Formula & Symmetry & Case & Functional & Remark & Result & measured \\
\hline
monoclinic LuCsC$_{2}$O$_{6}$ & C2/c & - & PBE & - & computed E$_{g}$ (direct) 4.688 eV & - \\
rhombohedral Pt$_{2}$Al$_{3}$ & R-3m & keeping the Al$_{3}$Ni$_{2}$ lattice & PBE & - & average nearest-neighbour interatomic distance 2.517 Å; average Pt-site bond length (12 nearest neighbors) 2.721 Å & - \\
YIn2N3 & P-3m1 & - & r2SCAN & - & Voigt–Reuss–Hill shear modulus 96.71 GPa; VRH Young's modulus 245.4 GPa; c$_{11}$ 334.6 GPa; c$_{12}$ 110.9 GPa; c$_{13}$ 92.42 GPa & - \\
orthorhombic ordered Mg$_{0.4}$Zn$_{0.6}$O & Imm2 & - & RPBE & - & hole eff. mass (directional harmonic avg.) 1.232 m₀ & - \\
chalcopyrite InLiSe$_{2}$ & - & - & PBEsol & - & hole eff. mass (directional harmonic avg.) 0.421 m₀ & - \\
orthorhombic SnMg$_{3}$Se$_{2}$Te$_{2}$ & Pmmm & ε_[001] = +2.25%, uniaxial & PET-OMAD-S (machine-learned potential) & - & strain-induced change in total energy 2.840 meV per atom; stress along the uniaxial loading direction (positive for tension) 1.653 GPa & - \\
In2O3 & R-3c & at 15 GPa & LDA & - & computed E$_{gap}$ 1.52 eV & In2O3 (corundum (α), R-3c) at ambient pressure: optical gap = 3.7 eV \\
rhombohedral HgSr$_{2}$B$_{2}$O$_{6}$ & R-3m & biaxial ε$_{∥}$ = -2%, (0001) plane & r2SCAN & - & strain-induced change in total energy 8.905 meV per atom; mean in-plane normal stress in the tension-positive convention -5.312 GPa & - \\
cubic AgYCs$_{2}$F$_{6}$ & Fm-3m & biaxial ε$_{∥}$ = +1.5%, (110) plane & r2SCAN & - & CBM effective mass 0.54 m₀ & - \\
rhombohedral ordered Zr$_{0.75}$Hf$_{0.25}$O$_{2}$ & R-3m & - & PBEsol & - & hole eff. mass (directional harmonic avg.) 0.704 m₀ & - \\
L10 PtPd & P4/mmm & +1.5% biaxial strain in the (001) plane, other dimensions held & PET-OMat-S (machine-learned potential) & - & strain-induced change in total energy 9.236 meV per atom; mean in-plane normal stress in the tension-positive convention 6.071 GPa & - \\
hexagonal GeTe & P6$_{3}$/mmc & - & SevenNet-0 (machine-learned potential) & - & relative energy (rocksalt phase = 0) 41.14 meV per atom & - \\
RuWO5 & I4mm & +2.25% shear strain between [100] and [001] & r2SCAN & - & magnetic moment 0.22 Bohr magnetons per atom & - \\
orthorhombic ReMo$_{3}$S$_{8}$ & Imm2 & ε_[100] = +1.5%, uniaxial & PBEsol & doubtful & near-Fermi-level density of states (DOS, window half-width ≈ 0.4 eV) 0.255 states/eV per atom & - \\
tetragonal Al$_{4}$CuRu & I422 & - & SevenNet-l3i5 (machine-learned potential) & - & volume per atom 15.6 Å^3/atom & - \\
Hf2SiO & R-3m & - & LDA & - & mean Fermi speed 3.695 10⁵ m/s & - \\